Calculated properties

compound	space group	functional	ΔEf [eV per atom]
LiHB2O4	P1	r2SCANh	-2.27
BaGe2S5	P31m	HSEsol	-0.92
NaSiO2(OH)	P1	optB86b-vdW	-2.22
InAlTe3	Cc	r2SCAN+rVV10	-0.47